Calculated properties

Compound	Symmetry	Theory	Electron λ_mfp (300 K, r2SCAN, any SOC correction applied) [nm]	Phonon-limited electrical resistivity at 300 K [uOhm cm]
Nb4GaC2	Cmcm, No. 63	phonons alone in r²SCAN, at 300 K	4.6	44.76